DFT results

Al₂O₃ (amorphous, 7.2 surface F per nm²), C atom (bonded to H, 2 C and N; one of 2 alike) of intact adsorbed SiH3(NiPr2), coverage 0.90 per nm² / PBEsol ΔSCF on r²SCAN+rVV10 geometries (remark: not checked against measurements; one small patch, and a learned potential made the glass; the surface is metastable, as it has a lower form; a bond of the surface opens) / core-level C 1s binding-energy shift (relative to C bonded to H, N and 2 C in gaseous SiH3(NiPr2)) 0.88 eV
(101)-oriented α-cristobalite SiO₂ with a single-silanol surface concentration of 4.9 × 10¹⁴ cm⁻², C atom (in C9H22N3, which has no bond to the surface; bonded to H, N and 2 C; one of 2 alike) of reacted N,N'-diisopropyl-N'',N''-dimethylguanidine (turned into C9H22N3 (with H from the slab, with no bond to the surface)), coverage 0.61 per nm² / HSE06 ΔSCF on r²SCAN+rVV10 geometries (remark: not checked against measurements; other products may be lower) / core-level C 1s binding-energy shift (relative to C bonded to H, N and 2 C in gaseous Hguan, 1.45, 1.52 and 1.53 Å from its heavy neighbours) 1.33 eV
clean C54 TiSi₂(001) surface, C atom (in C4F3; bonded to F and C, and to Si and Ti of the surface) of reacted hexafluorobutadiene (split into C4F3 (on Si and Ti) and 3 × F (on Ti)), coverage 0.64 per nm² / r²SCAN ΔSCF on r²SCAN+rVV10 geometries (remark: not checked against measurements; the thin slab distorts; the surface is metastable, as it has a lower form; other products may be lower) / work-function-corrected C 1s BE shift (adsorbate-free surface Φ added) relative to C bonded to 2 F and C in gas-phase C₄F₆ -7.08 eV / initial-state term of ΔE_B(C 1s) relative to C bonded to 2 F and C in gaseous C₄F₆ (adsorbate-free work function φ added to the surface E_B) -3.19 eV / screening contribution to the C 1s binding energy shift with respect to C bound to 2 F and C in gaseous C₄F₆ (adsorbate-free surface work function added) -3.89 eV
(1̄11)-oriented monoclinic ZrO₂ after surface hydroxylation (4.5 × 10¹⁴ OH/cm² in bridging sites), C atom (in C9H17N2O3Zr; bonded to H, 2 C and Zr; C-C 1.41 to 1.52 Å, C-Zr 2.50 Å; one of 2 alike) of the adsorbed product of the step O-Zr(C5H5)(NMe2)2* + O3 → O-Zr(NMe2)2(C5H5O3)* (earlier: ZrCp(NMe2)3 binds at O-H and loses NMe2 as HNMe2), coverage 0.75 per nm² / HSE06 ΔSCF on r²SCAN+rVV10 geometries (remark: not checked against measurements; the product may have lower forms) / core-level C 1s binding-energy shift (relative to C bonded to H, 2 C and Zr in gaseous ZrCp(NMe2)3) -1.40 eV
clean m-HfO₂(1̄11), C atom (in C2H3O2; bonded to 2 O and C) of reacted acetic acid (split into C2H3O2 (on Hf) and H (on O)), coverage 0.76 per nm² / r²SCAN ΔSCF on r²SCAN+rVV10 geometries (remark: not checked against measurements; other products may be lower; less sure, as electrons probably drifted into a level that the hole pulls down) / C 1s core-level shift (CLS) from the line of C with bonds to 2 O and to C in gas-phase AcOH -1.27 eV / C 1s final-state shift vs. C with 2 O and one C as nearest neighbors in AcOH vapor -2.01 eV
Si(100)-(2×1), with one H on each dimer atom, C atom (in C4H13N2Si; bonded to 3 H and N; one of 4 alike) of the adsorbed product of the step Si-H* + SiH(NMe2)3 → Si-SiH(NMe2)2* + HNMe2, coverage 0.85 per nm² / PBEsol ΔSCF on r²SCAN+rVV10 geometries (remark: not checked against measurements; the product may have lower forms) / ΔBE(C 1s) vs. C bonded to 3 H and N in SiH(NMe2)3(g) -1.11 eV
pristine am-InGaZnO₄ surface, C atom (bonded to 3 H and N; one of 2 alike) of intact adsorbed HNMe2, coverage 0.86 per nm² / PBEsol ΔSCF on r²SCAN+rVV10 geometries (remark: not checked against measurements; one small patch, and a learned potential made the glass) / core-level C 1s binding-energy shift (relative to C bonded to 3 H and N in gaseous HNMe2) 0.50 eV
bare Mo(110) slab, C atom (in C10H9ClHf; bonded to H, 2 C and Hf, and to Mo of the surface; one of 2 alike) of reacted HfCp2Cl2 (split into C10H9ClHf (on Mo), H (on Mo) and Cl (on Mo)), coverage 0.89 per nm² / PBEsol ΔSCF on r²SCAN+rVV10 geometries (remark: not checked against measurements; other products may be lower) / core-level C 1s binding-energy shift (relative to C bonded to H, 2 C and Hf in gaseous HfCp2Cl2, after adding the adsorbate-free surface's work function) -1.39 eV
clean Si-Co-Si trilayer-terminated CoSi₂(111), C atom (bonded to F and 2 C; one of 2 alike) of intact adsorbed hexafluorobutadiene, coverage 0.91 per nm² / r²SCAN ΔSCF on r²SCAN+rVV10 geometries (remark: not checked against measurements; at best metastable, as a reacted form is lower) / core-level C 1s binding-energy shift (relative to C bonded to 2 C and F in gaseous C4F6, after adding the adsorbate-free surface's work function) -2.71 eV / initial-state part of the C 1s shift (relative to C bonded to 2 C and F in gaseous C4F6, after adding the adsorbate-free surface's work function) 0.04 eV / final-state (screening) part of the C 1s shift (relative to C bonded to 2 C and F in gaseous C4F6, after adding the adsorbate-free surface's work function) -2.75 eV
NH₂/NH-terminated β-Si₃N₄(0001) with 6.0 NH₂ nm⁻² and 6.0 NH nm⁻², C atom (in C5H15N2Si; bonded to 3 H and N; one of 4 alike) of the adsorbed product of the step N-H* + SiMe2(NMe2)2 → N-SiMe(NMe2)2* + CH4, coverage 0.67 per nm² / PBEsol ΔSCF on r²SCAN+rVV10 geometries (remark: not checked against measurements; the product may have lower forms) / C 1s core-level binding energy minus that of C bonded to 3 H and one N in SiMe2(NMe2)2(g) -1.20 eV
Ir(111), with a quarter layer of O in fcc hollows (2×2), C atom (bonded to 3 H and N; one of 6 alike) of intact adsorbed SiH(NMe2)3, coverage 0.98 per nm² / r²SCAN ΔSCF on r²SCAN+rVV10 geometries (remark: not checked against measurements; at best metastable, as a reacted form is lower) / C 1s XPS chemical shift vs. gas-phase SiH[N(CH3)2]3 (C bonded to 3 H and N) after adding the surface's pre-adsorption work function -0.20 eV / initial-state part of the C 1s shift (relative to C bonded to 3 H and N in gaseous SiH(NMe2)3, after adding the adsorbate-free surface's work function) 1.61 eV / final-state (screening) part of the C 1s shift (relative to C bonded to 3 H and N in gaseous SiH(NMe2)3, after adding the adsorbate-free surface's work function) -1.81 eV
RuAl(110) (clean surface), C atom (in CH3; bonded to 3 H, and to Al and 2 Ru of the surface) of reacted GaMe3 (split into CH3Ga (on Ru), CH3 (on Ru) and CH3 (on Al and Ru)), coverage 1.00 per nm² / r²SCAN ΔSCF on r²SCAN+rVV10 geometries (remark: not checked against measurements; other products may be lower) / C 1s core-level shift (CLS) referenced to C with 3 H and one Ga as bonded neighbors in the free TMGa molecule, corrected by adding the work function of the adsorbate-free surface -0.65 eV / initial-state part of the C 1s shift (relative to C bonded to 3 H and Ga in gaseous GaMe3, after adding the adsorbate-free surface's work function) 2.51 eV / final-state (screening) part of the C 1s shift (relative to C bonded to 3 H and Ga in gaseous GaMe3, after adding the adsorbate-free surface's work function) -3.16 eV
clean β-Ga₂O₃(010) slab, C atom (in C2H3O2; bonded to 2 O and C) of reacted acetic acid (split into C2H3O2 (on Ga) and H (on O)), coverage 0.73 per nm² / PBEsol ΔSCF on r²SCAN+rVV10 geometries (remark: not checked against measurements; the surface is metastable, as it has a lower form; other products may be lower; less sure, as electrons probably drifted into a level that the hole pulls down) / C 1s core-level shift (CLS) from the line of C with bonds to 2 O and to C in gas-phase AcOH -0.25 eV
GaN(101̄0) (clean surface), C atom (in C4H12NSi; bonded to 3 H and N; one of 2 alike) of reacted SiMe3(NMe2) (split into C4H12NSi (on Ga and N) and CH3 (on Ga)), coverage 1.01 per nm² / HSE06 ΔSCF on r²SCAN+rVV10 geometries (remark: not checked against measurements; other products may be lower) / shift in carbon 1s binding energy from its value for C bonded to 3 H and one N in N,N-dimethyltrimethylsilylamine vapour 0.10 eV
bare Ru(0001) slab, C atom (bonded to 3 H and C) of intact adsorbed MeCHO, coverage 0.99 per nm² / RPBE ΔSCF on r²SCAN+rVV10 geometries (remark: not checked against measurements; at best metastable, as a reacted form is lower) / core-level C 1s binding-energy shift (relative to C bonded to 3 H and C in gaseous MeCHO, after adding the adsorbate-free surface's work function) -1.99 eV
diamond (carbon), tungsten at a substitutional site (W_{C}), charge +2, atom: C with 3 C at 1.47 to 1.63 Å and 1 W at 1.82 Å, 1.8 Å from the defect / r²SCAN ΔSCF (remark: such values missed their lab check) / change in carbon 1s binding energy from its perfect-crystal value 1.10 eV / C 1s initial-state CLS vs. defect-free bulk 1.52 eV / final-state term of the C 1s CLS (referenced to the defect-free bulk) -0.42 eV
bare AlN(10-10), C atom (bonded to 3 H and Al; one of 2 alike) of intact adsorbed AlMe3, coverage 1.08 per nm² / PBEsol ΔSCF on r²SCAN+rVV10 geometries (remark: not checked against measurements; at best metastable, as a reacted form is lower) / C 1s core-level shift with respect to C bound to 3 H and Al in gaseous TMA -1.54 eV
bare W(110) slab, C atom (in C3H9Si; bonded to 3 H and Si) of reacted SiMe3Cl (split into C3H9Si (on W) and Cl (on W)), coverage 0.88 per nm² / RPBE ΔSCF on r²SCAN+rVV10 geometries (remark: not checked against measurements; other products may be lower) / binding-energy shift ΔE_B of the C 1s level from that of C bound to 3 H and Si in gaseous (CH3)3SiCl after addition of the adsorbate-free surface's work function φ -1.62 eV
bare Cu(111) slab, C atom (bonded to 3 H and C; one of 2 alike) of intact adsorbed acetylacetone (enol), coverage 1.14 per nm² / r²SCAN ΔSCF on r²SCAN+rVV10 geometries (remark: not checked against measurements) / core-level C 1s binding-energy shift (relative to C bonded to 3 H and C in gaseous Hacac, 1.50 Å from its heavy neighbour, after adding the adsorbate-free surface's work function) -1.02 eV / initial-state part of the C 1s shift (relative to C bonded to 3 H and C in gaseous Hacac, 1.50 Å from its heavy neighbour, after adding the adsorbate-free surface's work function) 1.11 eV / final-state (screening) part of the C 1s shift (relative to C bonded to 3 H and C in gaseous Hacac, 1.50 Å from its heavy neighbour, after adding the adsorbate-free surface's work function) -2.13 eV
NiAl(110) (clean surface), C atom (in CH3; bonded to 3 H, and to Al and 2 Ni of the surface) of reacted InMe3 (split into C2H6In (on Al and Ni) and CH3 (on Al and Ni)), coverage 1.08 per nm² / RPBE ΔSCF on r²SCAN+rVV10 geometries (remark: not checked against measurements; other products may be lower) / C 1s XPS chemical shift vs. gas-phase In(CH3)3 (C bonded to 3 H and In) after adding the surface's pre-adsorption work function -0.63 eV
SiO₂ on the (0001) and (000-1) surfaces of 4H-SiC, C atom (bonded to 1 H at 1.11 Å and 3 Si at 1.90 to 1.91 Å; bonded to the added H; 3.6 Å into the 4H-SiC from the interface at the Si face (0001) of 4H-SiC) at interstitial H (charge +1; 4.5 Å into the 4H-SiC from the interface at the Si face (0001) of 4H-SiC) in a stack / PBEsol ΔSCF on HSE06 geometries (remark: atoms' shifts narrowly missed their lab check; one small model of the interface) / C 1s core-level shift relative to the mean binding energy inside defect-free 4H-SiC 1.14 eV / C 1s core-level shift in the initial-state approximation, relative to the average for atoms inside the 4H-SiC in the absence of the defect 1.21 eV / final-state term of ΔBE(C 1s) vs. avg. BE inside defect-free 4H-SiC -0.07 eV